First-principles data

Compound	Space group	Case	Functional	Remark	Result
Ba2Se3	P-1	(001) surface, 19.5 Å film	r2SCAN meta-GGA	-	computed minimum direct energy gap 1.916 eV
bixbyite Sc$_2$O$_3$	-	Si$_{\mathrm{O}}$, on 1 of 24 sublattice sites	DD-RSH-CAM	-	computed energy gap between occupied and unoccupied states 3.169 eV
monoclinic Nb$_3$WSeTe$_7$	Cm	Te$_{\mathrm{i}}^{×}$, 36-atom supercell, referenced to the pure elements	DFT-LDA	doubtful: it includes the strain energy of another functional's geometry	E$_{form}$ 1.40 eV
trigonal Y$_2$SSeH$_2$	P$\bar{3}$m1	(11$\bar{2}$0)-oriented surface, 3.8-Å-thick slab	r2SCAN+rVV10	-	computed minimum direct energy gap 1.853 eV
tetragonal CaIrGa$_3$	I4mm	(1 0 0)-oriented surface, 8.4-Å-thick slab	r2SCAN meta-GGA	-	work function φ 3.60 eV
half-Heusler MgCuSb	F-43m	neutral Mg vacancy, 24-atom cell	r2SCAN meta-GGA	-	average outward relaxation of the first-neighbor shell around the defect -0.061 Å; maximum host-atom displacement 0.061 Å
orthorhombic MgAuAg$_3$	Cmcm	-	DFT (PBEsol)	-	formation energy from the elements -0.23 eV/atom
MgLa2GeO6	R-3	-	evGW0@r2SCAN	-	computed widest band gap in the vicinity of the Fermi level 7.410 eV; computed energy gap between occupied and unoccupied states 7.410 eV
trigonal MgZn$_2$N$_2$	P$\bar{3}$m1	(11$\bar{2}$0)-oriented surface, 9.9-Å-thick slab	r2SCAN+D3(BJ)	-	electron affinity χ 3.73 eV
rhombohedral YSc$_2$Pd$_4$Zn	R$\bar{3}$m	-	HSE06 hybrid DFT	-	density of states N(E) averaged over approximately E$_F$ ± 0.2 eV 0.560 states/eV per atom
CoNi3Cu4	P-4m2	neutral Co-on-Ni antisite (next to 8 Cu and 4 Ni), 32-atom cell, from the pure elements	optB88-vdW	doubtful: it includes the strain energy of another functional's geometry	E$_{form}$ 0.35 eV
cubic Ni$_2$B	Fm$\bar{3}$m	V$_{\mathrm{B}}^{×}$, supercell size: 24 atoms	MS-PBEl	-	density of states N(E) averaged over approximately E$_F$ ± 0.4 eV 0.539 states/eV per atom
monoclinic SrYAuSe$_3$	P2$_1$/m	(0 1 0)-oriented surface, 6.1-Å-thick slab	HSE06 hybrid DFT	-	computed minimum direct energy gap 1.830 eV
orthorhombic NaAuO$_2$	Cmcm	-	HSE06 hybrid DFT	-	computed band gap E$_g$ 2.94 eV
rhombohedral Al$_2$NP	R3m	(11$\bar{2}$0)-oriented surface, 3.5-Å-thick slab	r2SCAN meta-GGA	-	E$_{vac}$ − E$_{VBM}$ 6.11 eV
La8AsTe4S3	R-3m	neutral La vacancy (next to 1 As, 2 S and 3 Te), 32-atom cell	r2SCAN+SOC	-	density of states N(E) averaged over approximately E$_F$ ± 0.4 eV 0.446 states/eV per atom
monoclinic Y$_3$Sc$_7$	C2/m	(0 1 0)-oriented surface, 7.0-Å-thick slab	r2SCAN+rVV10	-	density of states N(E) averaged over approximately E$_F$ ± 0.2 eV 2.201 states/eV per atom
SrScCuSeTe2	Cmcm	(110) surface, 11.9 Å film	r2SCAN meta-GGA	-	E$_{vac}$ − E$_{VBM}$ 4.76 eV
monoclinic Y$_3$Ge$_2$Si$_2$	C2/m	(0 0 1)-oriented surface, 13.4-Å-thick slab	HSE06 hybrid DFT	-	density of states N(E) averaged over approximately E$_F$ ± 0.2 eV 0.331 states/eV per atom
tetragonal CaMgAg$_5$	I$\bar{4}$m2	-	DFT (PBEsol)	doubtful	density of states N(E) averaged over approximately E$_F$ ± 0.2 eV 0.396 states/eV per atom
tetragonal Ca$_3$HfPd$_4$	P4/mmm	Ti$_{\mathrm{Hf}}$, on 1 of 4 sublattice sites	r2SCAN meta-GGA	-	substitution energy E$_{sub}$ 0.54 eV
HfZrTiS6	P3m1	-	HSE06+D3(BJ)	-	computed widest band gap in the vicinity of the Fermi level 1.196 eV; computed energy gap between occupied and unoccupied states 1.196 eV
rhombohedral La$_2$PtAl$_6$Si$_4$	R$\bar{3}$m	(10$\bar{1}$1)-oriented surface, 7.2-Å-thick slab	r2SCAN meta-GGA	-	work function φ 3.61 eV
orthorhombic RuNiGaAl	Pmmm	Si$_{\mathrm{Al}}$, on 1 of 8 sublattice sites	r2SCAN meta-GGA	-	a-axis length 3.016 Å; length of lattice vector b 4.067 Å; lattice constant c 4.097 Å; mean distance between the dopant and its 8 nearest neighbours 2.479 Å; ΔV$_{atom}$/V$_{atom}$ -0.386 %